First-principles data

compound, symmetry, theory, shear modulus [GPa], Young's modulus [GPa], Poisson ratio, density [g/cm³], hydrostatic bulk modulus [GPa], universal anisotropy index
BiPdAs₂, No. 12, DFT (r2SCAN), 35.6, 92.6, 0.30, 8.70, 73.5, 2.1
CoFe₄B₂P, No. 140, DFT (r2SCAN), 99.1, 254, 0.28, 7.35, 193, 0.69